DFT results

Compound	Space group	System	Functional	Remark	Result
B1 MgO	-	B-for-Mg substitution (B_Mg), charge state +1, off-center B, free-carrier scattering neglected	PBEsol (partly with r2SCAN force constants) + T-matrix and Boltzmann transport	the same calculation in r2SCAN missed its lab check on dopants that give free carriers; the defect's scattering is probably a little low	threshold defect concentration (lowering the lattice thermal conductivity at 300 K by 10%) 2.8e+19 cm⁻³; threshold defect concentration (lowering the lattice thermal conductivity at 300 K by 50%) 4.5e+20 cm⁻³
interstitial F in amorphous InGaZnO4 of low density (5.53 g/cm³)	-	mean over sites, Fermi level at the conduction band minimum, against ½F2	r2SCAN	a learned potential made the glass; not checked against measurements	formation energy (charge -1) -3.40 eV
perovskite phase of PbTiO3	-	(001) film, biaxial ε∥ = +1%, SG Amm2, pc axes a ≤ b	PBEsol on r2SCAN+rVV10 geometries	not checked against measurements	mean Born effective charge of Pb along a 3.70 e; mean Born effective charge of Pb along b 3.70 e; mean Born effective charge of Pb along c 3.78 e; mean Born effective charge of Ti along a 5.69 e; mean Born effective charge of Ti along b 5.69 e; mean Born effective charge of Ti along c 6.37 e
Al(iBu)3 adsorbed on α-cristobalite SiO2(101) with 4.9 single silanols per nm²	-	0.61 intact molecules per nm²	HSE06-D3//r2SCAN+rVV10	the same calculation in r2SCAN+rVV10 missed its lab check	adsorption energy (negative if bound) -1.51 eV
amorphous In-Ga-Zn oxide (In:Ga:Zn = 2:1:1)	-	Zn atom (bonded to 3 O and 1 H; to 5 O without the defect; 1.88 Å from the defect) at an O vacancy holding two H (charge 0; as two H on metals; the missing O was bonded to 2 Ga and 1 Zn; nearest metals Ga at 1.9 Å, Zn at 1.9 Å, Ga at 2.2 Å, Ga at 2.8 Å and In at 3.6 Å)	r2SCAN	such values missed their lab check; a learned potential made the glass; includes a lasting rearrangement of the glass; the sign means little, as η is near 1	quadrupole coupling C_Q of ⁶⁷Zn 32.6 MHz; field-gradient asymmetry η 1
strontium-doped HfO2, monoclinic P21/c polymorph, 3.12% cation-site substitution, 1.56% of O sites vacant as compensation	-	εxx = εyy = -1% referred to the polar phase's (001) plane, this phase's own lowest-energy orientation, one SQS realization, Hf31SrO63	r2SCAN	not checked against measurements	energy relative to the polar Pca21 film -37.5 meV per formula unit
(0001) face of ruthenium with 25% of its hcp hollows filled by oxygen in a 2×2 superstructure	-	surface Ru atom (bonded to 9 Ru, and to O of the adsorbate; 1.2 Å below the adsorbate-free surface's top heavy atom; one of 2 alike) beside intact adsorbed Hf(OMe)4, adsorbed at an areal density of 0.99/nm²	r2SCAN on r2SCAN+rVV10 geometries	-	Bader charge of Ru (ground state) 0.20 e; Bader charge of Ru (with the core hole, counting its charge) -0.10 e
NH adsorbed on a (110) molybdenum surface already carrying 12.5 NH per square nanometer	-	supercell area of 1.12 nm²	r2SCAN+rVV10//rev-vdW-DF2	the same calculation in rev-vdW-DF2 missed its lab check on clean surfaces; the layer rearranges into a higher form than its reference, and a lower one may exist	formation energy (against NH3(g) and H2(g)) -0.57 eV; change in adsorption energy from the clean surface (positive if weaker) 0.95 eV
Cl loss from SiCl2N(C(CH3)(NCH3))(CH3)* to give SiClN(C(CH3)(NCH3))(CH3)* + Cl* on the Ni-terminated (100) facet of δ-Ni2Si (axis order b < a < c)	-	-	rev-vdW-DF2	this method missed its lab check	activation barrier from the adsorbed reactant 0.25 eV
wurtzite AlN	-	C-for-N substitution (C_N), charge +2, spin 1/2, about Cs symmetry, nucleus: Al with 3 N at 1.84 to 1.89 Å and 1 C at 2.30 Å, 2.3 Å from the atom with the most spin, mean of 2 alike	HSE06	this charge is never the stable one; the ground state is unsure	quadrupole coupling eQVzz/h of ²⁷Al 16.8 MHz; field-gradient asymmetry η 0.34; net spin on the atom (in its Voronoi cell) 0.052 electrons; net s spin on the atom (in its PAW sphere) 0.003 electrons; net p spin on the atom (in its PAW sphere) 0.017 electrons; net d spin on the atom (in its PAW sphere) 0.007 electrons
amorphous Ga-Zn-O with Ga:Zn = 1:2	-	O atom (bonded to 1 Ga and 3 Zn; 2.92 Å from the defect) at interstitial H (charge -1; as H on metal; nearest metals Zn at 1.6 Å, Zn at 1.6 Å, Zn at 2.6 Å, Zn at 2.8 Å and Zn at 3.5 Å)	HSE06 on r2SCAN geometries	such values missed their lab check; a learned potential made the glass; usually not the lowest form at this charge; includes a lasting rearrangement of the glass; the sign means little, as η is near 1	quadrupole coupling C_Q of ¹⁷O -2.86 MHz
β-Ga2O3	C2/m	vacancy of O, charge +1, spin 1/2, on the O site with 3 Ga at a mean 1.91 Å, about Cs symmetry, nucleus: O with 3 Ga at 1.83 to 1.96 Å, 3.23 Å from the atom with the most spin, mean of 2 alike	r2SCAN on HSE06 geometries	this charge is never the stable one; in a test radical the isotropic part was over 25% off the all-electron value	isotropic ¹⁷O hyperfine coupling a -14.0 MHz; axial ¹⁷O hyperfine coupling b (A∥ = a + 2b) -2.19 MHz
Ge2 Ni3 Sr1	P6_3/mmc, no. 194	-	PBEsol	not checked against measurements	ballistic conductance per area (across the (0001) plane) 0.171 ×10¹⁵ S/m²; ballistic conductance per area (across the (10-10) plane) 0.738 ×10¹⁵ S/m²; ballistic conductance per area (across the (11-20) plane) 0.717 ×10¹⁵ S/m²; ballistic conductance per area (across the (10-11) plane) 0.718 ×10¹⁵ S/m²; ballistic conductance per area (mean over all planes) 0.588 ×10¹⁵ S/m²
a single S adatom on Cu(111)	-	-	r2SCAN+rVV10	not checked against measurements	adsorption energy from the free atom (negative if bound) -4.603 eV
F-covered Si(110) with one adatom bound to each topmost Si	-	etch step (*Si)(*SiF)2SiF + MeOH(g) → (*Si)(*SiF)2Si(OCH3) + HF(g) (MeOH replacing F), cell area 1.25 nm²	r2SCAN+rVV10	-	Si-O distance at the transition state (a bond that the reaction forms) 1.84 Å; F-H distance at the transition state (a bond that the reaction forms) 1.44 Å; O-H distance at the transition state (a bond that the reaction breaks) 1.03 Å; Si-F distance at the transition state (a bond that the reaction breaks) 2.28 Å; lower bound on the transition state's imaginary frequency 254 cm-1
gas-phase reaction Pt(CO)3(NH3) → Pt(CO)3 + NH3	-	-	ωB97M-V//PBE0-D3(BJ)	not checked against measurements	bond dissociation enthalpy at 298 K 13.7 kJ/mol; Gibbs energy of reaction at 298 K and 1 bar -23 kJ/mol; Gibbs energy of reaction at 500 K and 1 bar -51 kJ/mol; Gibbs energy of reaction at 700 K and 1 bar -78 kJ/mol
gas-phase dissociative electron attachment e⁻ + SnH2(OMe2) → SnH(OMe2)⁻ (as loosely held pieces) + H	-	-	ωB97M-V//ωB97X-D3(BJ)	not checked against measurements	thermochemical threshold energy at 0 K 1.95 eV
the reaction cyclo[CCCCHCHCH]* → CCHCHCHCC* on Al-terminated RuAl(100)	-	-	optB88-vdW//rev-vdW-DF2	the same calculation in rev-vdW-DF2 missed its lab check; only an estimate, as no saddle converged	activation barrier from the adsorbed reactant 2.29 eV
gaseous ReOCl	-	name: chlorooxorhenium	B2GP-PLYP-D3(BJ)//ωB97X-D3(BJ)	the singlet is spin-contaminated, so the true gap is probably about twice this	electronic energy of the singlet relative to the triplet 0.36 eV
gaseous AuCl(PF3)	-	name: chloro(trifluorophosphine)gold	ωB97X-D3(BJ)	-	Hirshfeld charge on the Au atom 0.21 e; Hirshfeld charge on the Cl atom -0.36 e; Hirshfeld charge on the trifluorophosphine ligand 0.15 e
2H-WS2 (P63/mmc) with 6.25% of the S atoms replaced by P (2.3×10²¹ cm⁻³)	-	layered bulk crystal, periodic neutral dopants, pristine r2SCAN+rVV10 cell, no SOC	TASK on r2SCAN+rVV10 geometries	not checked against measurements	shift on doping of the lowest level into which the valence band edge splits -0.845 eV; spectral weight of the lowest level into which the valence band edge splits 12 %; shift on doping of the second-lowest level into which the valence band edge splits 0.307 eV; spectral weight of the second-lowest level into which the valence band edge splits 87 %
SnI3 + F⁻ channel of DEA to gaseous SnFI3	-	-	ωB97M-V//ωB97X-D3(BJ)	not checked against measurements	thermochemical threshold energy at 0 K 1.14 eV
amorphous Al2O3 with a surface fluorine density of 7.2 nm⁻²	-	C atom (bonded to 3 H and C) of intact adsorbed acetic acid, adsorbed at an areal density of 0.90/nm²	HSE06 ΔSCF on r2SCAN+rVV10 geometries	its lab check passed, but had no case like this; one small patch, and a learned potential made the glass; the surface is metastable, as it has a lower form	core-level C 1s binding energy (from the vacuum level of the adsorbate-free surface, calibrated to one measured line) 292.76 eV
gas-phase reaction SbEtCl2 → SbCl2 + Et	-	-	ωB97M-V//PBE0-D3(BJ)	-	bond dissociation enthalpy at 298 K 234.4 kJ/mol; Gibbs energy of reaction at 298 K and 1 bar 178 kJ/mol; Gibbs energy of reaction at 500 K and 1 bar 140 kJ/mol; Gibbs energy of reaction at 700 K and 1 bar 101 kJ/mol
(001)-oriented ferroelectric PbTiO3 film (P4mm) sandwiched between short-circuited TiN(001) electrodes	-	17 cation planes thick, ending in TiO2, rock-salt TiN strained to fit the film, abrupt single-domain model, planes counted from the interface that the polarization points away from	r2SCAN+rVV10	not checked against measurements; the electrode is strained by up to 8.1%	density of states at the Fermi level in cation plane 7 0.25 per eV per cation; density of states at the Fermi level in cation plane 8 0.0035 per eV per cation; density of states at the Fermi level in cation plane 9 0.34 per eV per cation; density of states at the Fermi level in cation plane 10 0.0049 per eV per cation; density of states at the Fermi level in cation plane 11 0.50 per eV per cation; density of states at the Fermi level in cation plane 12 0.0060 per eV per cation
parallel bilayer of boron phosphide on WS2 in AbA Bc stacking	-	sites labeled bottom to top, uppercase for anions and lowercase for cations, strained to the same lattice parameter	optB86b-vdW	not checked against measurements	valence band maximum relative to the vacuum above -5.284 eV; conduction band minimum relative to the vacuum above -4.421 eV
gaseous propene	-	C atom (bonded to H and 2 C), isolated molecule	r2SCAN on r2SCAN+rVV10 geometries	-	Bader charge of C (ground state) -0.16 e; Bader charge of C (with the core hole, counting its charge) -1.20 e
gas-phase DEA reaction SbF4 + e⁻ → SbF3⁻ + F	-	-	CCSD(T)//ωB97X-D3(BJ)	not checked against measurements	thermochemical threshold energy at 0 K 0.80 eV
stack of monoclinic HfO2(010) between W(110) electrodes with 5.6 more O per nm²	-	interface ID: 2	LAK	one small model of the interface; the same calculation in HSE06 failed its lab check	electron barrier from the Fermi level to the oxide's CBM 1.65 eV
Si2 Ti1	Fddd, no. 70	(001) cleavage, C54 crystal, b axis shortest and c longest, split between planes spaced 2.13 Å, leaving titanium and silicon outermost on each half	r2SCAN+rVV10 on r2SCAN geometries	not checked against measurements	relaxed work of separation (both faces together, in the 1×1 cell) 4.49 J/m²; rigid work of separation (both faces together, unrelaxed) 4.53 J/m²; peak traction (in rigid separation, estimated at r2SCAN's peak opening) 36.6 GPa
gaseous Al(nPr)Cl	-	name: chloro(propyl)aluminium	PBE0-D3(BJ)//ωB97X-D3(BJ)	-	adiabatic ionization energy 6.60 eV
non-crystalline In–Ga–Zn oxide with [In]:[Ga]:[Zn] = 2:3:1	-	Ga atom (bonded to 4 O; 2.88 Å from the defect) at an O vacancy holding one H (charge +1; as H on metal; the missing O was bonded to 1 In and 2 Ga; nearest metals Ga at 1.7 Å, In at 2.0 Å, Ga at 2.8 Å, Ga at 2.9 Å and Ga at 3.3 Å)	r2SCAN	such values missed their lab check; a learned potential made the glass	quadrupole coupling C_Q of ⁷¹Ga -16.3 MHz; field-gradient asymmetry η 0.78